DFT results

At the DFT (LDA) level, Li4VH4 (I4/m, no. 87) (remark: not the ground state) shows a magnetic moment of 0.33 Bohr magnetons per atom.
At the HSE06@PBE level, Mg2Hg2STe3 (Pmm2, no. 25) shows a calculated direct band gap of 1.143 eV.